Calculated properties

β-trisilicon tetranitride, (O_N–V_N) defect complex by PBE0 (remark: O_N–v_N(-2) has rearranged away from the named sites; the host may rearrange around O_N–v_N(-3)) => triple acceptor level (−3/−2) above Ev 5.51 eV
triclinic Bi2S6O21 (space group P-1, triclinic), H_i by r²SCAN+rVV10 with HSE06 band edges => transition level (−1/+1) above Ev 3.22 eV, transition level (−1/+1) below Ec 2.80 eV